First-principles data

Q: What does HSE06 give for substitutional Pt on the Si site near the interface in the HfO$_2$/SiO$_2$/Si$_{0.75}$Ge$_{0.25}$(001) stack, Si$_{0.75}$Ge$_{0.25}$ strained to Si (3.1 Å into the Si0.75Ge0.25 from interface 1, the upper (001) face of Si0.75Ge0.25 against SiO2) (remark: one site in one model; shallow levels aren't counted)?
A: The most stable defect charge state with the Fermi energy at the valence-band maximum of Si$_{0.75}$Ge$_{0.25}$ is 0.00 e and the equilibrium charge state with E$_F$ at the conduction band edge of Si$_{0.75}$Ge$_{0.25}$ is -2 e.

Q: What does HISS give for the near-interface V_Si-2H complex at SiO$_2$ on Si$_{0.75}$Ge$_{0.25}$(001) coherently strained to Si (3.5 Å into the Si0.75Ge0.25 from interface 1) (remark: one site in one model; shallow levels aren't counted)?
A: The most stable defect charge state with the Fermi energy at the valence-band maximum of Si$_{0.75}$Ge$_{0.25}$ is 0.00 e and the equilibrium charge state with E$_F$ at the conduction band edge of Si$_{0.75}$Ge$_{0.25}$ is -1 e.

Q: What does TASK give for a Si vacancy with added 2 H near the interface of pseudomorphic Si0.75Ge0.25 on Si(001) (3.4 Å into the Si0.75Ge0.25 from interface 1) (remark: one site in one model; shallow levels aren't counted)?
A: The most stable defect charge state with the Fermi energy at the valence-band maximum of Si$_{0.75}$Ge$_{0.25}$ is 0.00 e and the equilibrium charge state with E$_F$ at the conduction band edge of Si$_{0.75}$Ge$_{0.25}$ is -1 e.